DFT results

Calculations on Sr2Pd2NiBi4 (I4/mmm) with PBE yield an a of 4.777 Å and a length of lattice vector c of 41.94 Å. With LDA, we obtain for FeCoB (Ima2) (-1.5% biaxial strain in the (001) plane) a maximum first-shell Co–neighbour separation r_max of 2.638 Å and a relative change in the (001) interplanar spacing of 1.399 %.